Simulation summary

Within r²SCAN+rVV10 on rescaled r²SCAN geometries, H bound to the Ni vacancy in AlNi3 (Pm-3m) (H at a site neighboring 5 Ni) (remark: not checked against measurements; run without spin, though r2SCAN would give the crystal moments) is found to have an E_b of interstitial H to the vacancy (no ZPE, E_b > 0 for attraction) of 0.29 eV and an E_b(H–vacancy) for interstitial H (positive = bound, incl. r²SCAN ZPE) of 0.29 eV.
H bound to the Nb vacancy in NbN (P-6m2) (2 Nb and 4 N around the hydrogen atom) was studied in r²SCAN+rVV10 on rescaled r²SCAN geometries (remark: not checked against measurements), where its E_b of interstitial H to the vacancy (no ZPE, E_b > 0 for attraction) equals 0.68 eV and its E_b(H–vacancy) for interstitial H (positive = bound, incl. r²SCAN ZPE) equals 0.72 eV.
H trapped at a vacancy of Al in RhAl (Pm-3m) (H next to 2 Rh and 1 Al) was studied in RPBE on rescaled r²SCAN geometries (remark: not checked against measurements), where its E_b of interstitial H to the vacancy (no ZPE, E_b > 0 for attraction) equals 0.84 eV and its E_b(H–vacancy) for interstitial H (positive = bound, incl. r²SCAN ZPE) equals 0.84 eV.
H bound to the C vacancy in ZrC (Fm-3m) (H at a site neighboring 6 Zr) was studied in DFT (r2SCAN) (remark: not checked against measurements), where its E_b of interstitial H to the vacancy (no ZPE, E_b > 0 for attraction) equals 1.69 eV and its interstitial H–vacancy binding energy including zero-point energy (positive = attractive) equals 1.85 eV.
H bound to the Ti vacancy in TiB2 (P6/mmm) (H at a site neighboring 1 B) was studied in DFT (r2SCAN) (remark: not checked against measurements), where its E_b of interstitial H to the vacancy (no ZPE, E_b > 0 for attraction) equals 1.17 eV and its interstitial H–vacancy binding energy including zero-point energy (positive = attractive) equals 1.22 eV.
Within DFT (r2SCAN), H trapped at a vacancy in Mo (Im-3m) (H next to 5 Mo) is found to have an E_b of interstitial H to the vacancy (no ZPE, E_b > 0 for attraction) of 1.04 eV and an interstitial H–vacancy binding energy including zero-point energy (positive = attractive) of 1.17 eV.
H trapped at a vacancy of Ir in IrO2 (P42/mnm) (H next to 1 O) was studied in RPBE on rescaled r²SCAN geometries (remark: not checked against measurements), where its E_b of interstitial H to the vacancy (no ZPE, E_b > 0 for attraction) equals 1.59 eV and its E_b(H–vacancy) for interstitial H (positive = bound, incl. r²SCAN ZPE) equals 1.63 eV.
Within r²SCAN+rVV10 on rescaled r²SCAN geometries, H bound to the V vacancy in AlV2C (P63/mmc) (H coordinated by 3 V, one Al displaced from its lattice site onto the V sublattice) (remark: not checked against measurements) is found to have an E_b of interstitial H to the vacancy (no ZPE, E_b > 0 for attraction) of 0.63 eV and an E_b(H–vacancy) for interstitial H (positive = bound, incl. r²SCAN ZPE) of 0.61 eV.
Within DFT (r2SCAN), H bound to the Al vacancy in AlMo3 (Pm-3n) (H at a site neighboring 3 Mo) (remark: not checked against measurements) is found to have an E_b of interstitial H to the vacancy (no ZPE, E_b > 0 for attraction) of 0.93 eV and an interstitial H–vacancy binding energy including zero-point energy (positive = attractive) of 0.98 eV.
H bound to the B vacancy in TaB2 (P6/mmm) (3 Ta and 4 B around the hydrogen atom) was studied in PBEsol on rescaled r²SCAN geometries (remark: not checked against measurements; the real crystal is probably full of vacancies, unlike this ideal one), where its E_b of interstitial H to the vacancy (no ZPE, E_b > 0 for attraction) equals 1.59 eV and its E_b(H–vacancy) for interstitial H (positive = bound, incl. r²SCAN ZPE) equals 1.60 eV.
Within DFT (r2SCAN), H trapped at a vacancy in V (Im-3m) (H next to 5 V) (remark: run without spin, though r2SCAN would give the crystal moments) is found to have an E_b of interstitial H to the vacancy (no ZPE, E_b > 0 for attraction) of 0.33 eV and an interstitial H–vacancy binding energy including zero-point energy (positive = attractive) of 0.39 eV.
H trapped at a vacancy of C in Ta2C (P-3m1) (H next to 6 Ta) was studied in PBEsol on rescaled r²SCAN geometries (remark: not checked against measurements), where its E_b of interstitial H to the vacancy (no ZPE, E_b > 0 for attraction) equals 0.35 eV and its E_b(H–vacancy) for interstitial H (positive = bound, incl. r²SCAN ZPE) equals 0.41 eV.
Within RPBE on rescaled r²SCAN geometries, H trapped at a vacancy of C in VC (Fm-3m) (H next to 6 V) (remark: not checked against measurements; run without spin, though r2SCAN would give the crystal moments) is found to have an E_b of interstitial H to the vacancy (no ZPE, E_b > 0 for attraction) of 1.62 eV and an E_b(H–vacancy) for interstitial H (positive = bound, incl. r²SCAN ZPE) of 1.77 eV.
Within PBEsol on rescaled r²SCAN geometries, the bound vacancy–hydrogen pair in Ti (P63/mmc) (H at a site neighboring 5 Ti) is found to have an E_b of interstitial H to the vacancy (no ZPE, E_b > 0 for attraction) of 0.23 eV and an E_b(H–vacancy) for interstitial H (positive = bound, incl. r²SCAN ZPE) of 0.22 eV.
Within r²SCAN+rVV10 on rescaled r²SCAN geometries, H bound to the N vacancy in TiN (Fm-3m) (H at a site neighboring 6 Ti) (remark: not checked against measurements) is found to have an E_b of interstitial H to the vacancy (no ZPE, E_b > 0 for attraction) of 2.86 eV and an E_b(H–vacancy) for interstitial H (positive = bound, incl. r²SCAN ZPE) of 2.95 eV.
Within r²SCAN+rVV10 on rescaled r²SCAN geometries, H trapped at a vacancy of Si in Ni2Si (Pnma) (H next to 5 Ni) (remark: not checked against measurements) is found to have an E_b of interstitial H to the vacancy (no ZPE, E_b > 0 for attraction) of 1.18 eV and an E_b(H–vacancy) for interstitial H (positive = bound, incl. r²SCAN ZPE) of 1.18 eV.